First-principles data

[PBEsol] InGaZnO4 (space group R3m), +2% uniaxial strain along [11-20], other dimensions held: CBM effective mass = 0.18 m_0 [expt.: unstrained InGaZnO4 (amorphous): electron mass 0.34 m_e]
[WC] Y2GeSiO7 (space group Cm), +2% uniaxial strain along [001], other dimensions held: CBM effective mass = 0.47 m_0
[PBE+D3(BJ)] Al2 As1 Sb1 (space group R3m): CBM effective mass = 0.11 m_0
[PBE] Al1 Nb1 O4 (space group P-4m2) (remark: doubtful): CBM effective mass = 0.69 m_0